Computed values

Crystal; System; Functional; Remark; Zr-91 spin-dipolar hyperfine constant A_dip (A∥ = A_iso + 2A_dip) [MHz]
baddeleyite (zirconia); complex of nitrogen incorporated on the oxygen sublattice and aluminum incorporated on the zirconium sublattice, charge +3, spin 1/2, on the O site with 3 Zr at a mean 2.09 Å, about C1 symmetry, nucleus: Zr with 7 O at 2.07 to 2.31 Å, 3.23 Å from the atom with the most spin; PBEsol on HSE06 geometries; the isotropic part lacks core polarization; -3.71